DFT-HSE06 gives tetragonal Ti<sub>2</sub>Ag<sub>3</sub>(100) (space group #129) (slab thickness = 6.7 Å) (remark: doubtful: it includes the strain energy of another functional's geometry) a surface formation energy of 1.41 J m-2.

DFT-HSE06 predicts that orthorhombic YInO<sub>3</sub>(100) (space group #62) (slab thickness = 5.8 Å) has a surface formation energy of 1.28 J m-2.

DFT-PBEsol gives orthorhombic AlBiO<sub>4</sub>(100) (space group #65) (slab thickness = 9.7 Å) a surface formation energy of 1.48 J m-2.

SevenNet-l3i5 (machine-learned potential) predicts that trigonal Rb<sub>2</sub>RhF<sub>6</sub>(11-20) (space group #164) (slab thickness = 5.9 Å) has a surface formation energy of 0.29 J m-2.

MACE-MPA-0 (machine-learned potential) gives the (100) surface of CaAg2Ga (space group Pnma) (7.7 Å film) a surface formation energy of 0.75 J m-2.

rev-vdW-DF2 predicts that the (0001) surface of MnIr2Al4 (space group R-3m) (13.4 Å film) (remark: doubtful: it includes the strain energy of another functional's geometry) has a surface formation energy of 1.82 J m-2.

PET-MAD-S 1.6 (machine-learned potential) gives the (10-10) surface of ZrIrAs (space group P-62m) (17.0 Å film) a surface formation energy of 1.87 J m-2.

MACE-MPA-0 (machine-learned potential) predicts that the (11-20) surface of CaCoNi2Ga4 (space group R-3m) (8.0 Å film) has a surface formation energy of 1.08 J m-2.